Computed values

- amorphous In-Ga-Zn oxide (In:Ga:Zn = 2:1:1), In atom (neighbours O at 2.05, 2.07, 2.19, 2.19 and 2.35 Å; nearest metal In at 3.21 Å; 2.08 Å from the defect) at an O vacancy (charge +2; the missing O was bonded to 1 In and 2 Ga; nearest metals In at 2.1 Å, Ga at 2.6 Å, Ga at 2.7 Å, Zn at 3.2 Å and In at 3.3 Å): LAK ΔSCF on r2SCAN geometries (remark: not checked against measurements; a learned potential made the glass; without the cell's charged background, about 0.2 eV higher per unit of positive charge) In 3d chemical shift in binding energy, referenced to the average of all In sites in the defect-free film 0.74 eV
- amorphous In-Ga-Zn oxide (In:Ga:Zn = 1:1:4), In atom (with a share of the trapped electrons; neighbours O at 2.14, 2.17, 2.22 and 2.24 Å; nearest metal In at 2.90 Å; 4.18 Å from the defect) at interstitial H (charge -1; as a hydroxyl; nearest metals Zn at 2.2 Å, Zn at 2.7 Å, In at 2.7 Å, Zn at 2.7 Å and Zn at 2.8 Å): HSE06 ΔSCF on r2SCAN geometries (remark: not checked against measurements; a learned potential made the glass; it may ionize in a larger cell; metals trap two of the electrons, and in HSE06 such forms are almost never as stable as charge +1; without the cell's charged background, about 0.2 eV higher per unit of positive charge) In 3d chemical shift in binding energy, referenced to the average of all In sites in the defect-free film -0.78 eV
- InGaZnO4 in a low-density amorphous state at 5.53 g/cm³, metal with a share of the trapped electrons at interstitial H (charge -1; with two electrons trapped on metals): r2SCAN ΔSCF (remark: not checked against measurements; a learned potential made the glass; without the cell's charged background, about 0.2 eV higher per unit of positive charge; some sites may ionize in a larger cell; some sites aren't minima in HSE06; most sites include a lasting rearrangement of the glass; most sites are probably less stable than at charge +1) ΔE_B(In 3d) relative to the In average in the defect-free film (mean of 38 sites where the atom is In) -0.32 eV, minimum In 3d core-level shift (CLS) across 38 In sites, referenced to the mean In binding energy in the defect-free film -0.91 eV, highest In 3d core-level shift among 38 In sites, relative to the mean In 3d binding energy of the defect-free film 0.36 eV, mean In 3d core-level binding-energy shift over the 10 sites bonded to 3 O (relative to the In mean in the defect-free film) -0.33 eV, mean In 3d core-level binding-energy shift over the 22 sites bonded to 4 O (relative to the In mean in the defect-free film) -0.34 eV, mean In 3d core-level binding-energy shift over the 5 sites bonded to 5 O (relative to the In mean in the defect-free film) -0.29 eV
- amorphous ternary oxide containing indium and gallium in a mole ratio of 3 to 1, In atom (neighbours O at 2.06, 2.07, 2.11, 2.19 and 2.26 Å; nearest metal Ga at 3.04 Å), defect-free, melt-quenched sample 4: LAK ΔSCF on r2SCAN geometries (remark: not checked against measurements; a learned potential made the glass) In 3d chemical shift in binding energy, referenced to the average of all In sites in the defect-free film 0.14 eV